DFT results

Formula  Symmetry  Case  Method  Remark  Lattice thermal conductivity within one 100 nm grain (a) [W/(m K)]  Lattice thermal conductivity within one 100 nm grain (b) [W/(m K)]  Lattice thermal conductivity within one 100 nm grain (c) [W/(m K)]
orthorhombic CoCrSe₂  Pmm2, no. 25  at 600 K  r2SCAN+rVV10  metallic, and in good metals electrons carry most of the heat; the lattice part leaves out scattering by electrons, so may be too high  3.9  4.0  0.54
hexagonal Mo₃Se₆Te₂W  P6̄m2, no. 187  at 600 K  r2SCAN+rVV10  -  12  12  0.27
Sn2WO5  P21/c  at 600 K  r2SCAN+rVV10  -  0.93  0.47  1.1
trigonal AcBi₂Li₂Na  P3̄m1, no. 164  at 600 K  r2SCAN+rVV10  -  1.6  1.6  1.0
MoSeCl3  C2/c  at 300 K  r2SCAN+U+rVV10  -  1.1  0.58  1.4
monoclinic Ca₂P₂S₆  P2₁/c, no. 14  at 300 K  r²SCAN  -  1.1  1.1  1.1
orthorhombic Mg₂O₃Zn  Cmc2₁, no. 36  at 600 K  r²SCAN  -  7.1  7.4  12
monoclinic scandium(III) selenide  C2/m, no. 12  at 600 K  r²SCAN  -  1.9  1.8  1.5
Sr4RuO6  R-3c  at 600 K  r²SCAN  -  1.9  1.9  2.4
trigonal CF₂Y₂  P3̄m1, no. 164  at 600 K  r²SCAN  -  3.5  3.5  2.2
tetragonal AgBi₂O₄  P4/ncc, no. 130  at 600 K  r²SCAN  -  1.5  1.5  2.0
KPdPS4  P42/mnm  at 300 K  r2SCAN+rVV10  -  1.4  1.4  0.31
BaZnOSe  P3m1  at 300 K  r²SCAN  -  2.9  2.9  1.7
triclinic Br₂PdSe₆  P1̄, no. 2  at 600 K  r2SCAN+rVV10  -  0.34  0.58  0.64
Li3LaTe3  R-3  at 300 K  r2SCAN+rVV10  -  1.5  1.5  1.8
rhombohedral Cl₈CoMg₃  R3̄m, no. 166  at 600 K  r2SCAN+U+rVV10  -  2.9  2.9  0.52